DFT results

- Mg1 Pd4 Pt1 [Cmmm, no. 65], (100)-oriented surface, 3.9 Å thick: PBEsol surface energy 1.85 J/m2
- Hf1 Ni8 [I4/mmm, no. 139], (110)-oriented surface, 10.7 Å thick: PET-OMat-S (machine-learned potential) surface energy 2.29 J/m2
- Ir1 P1 Te1 [Pca2₁, no. 29], (010)-oriented surface, 6.1 Å thick: r2SCAN+SOC (remark: doubtful: it includes the strain energy of another functional's geometry) surface energy 0.75 J/m2
- ScS (scandium monosulfide) [P6₃/mmc, no. 194], (112̄0)-oriented surface, 5.4 Å thick: BEEF-vdW (remark: doubtful: it includes the strain energy of another functional's geometry) surface energy 1.08 J/m2